Computed values

At the SevenNet-l3i5 (machine-learned potential) level, Cd4 S1 Se3 in Pmn2_1 shows a V/N of 29.0 Å^3/atom.

At the r2SCAN meta-GGA level, As1 F6 K2 Tl1 in R3 shows a V/N of 18.6 Å^3/atom.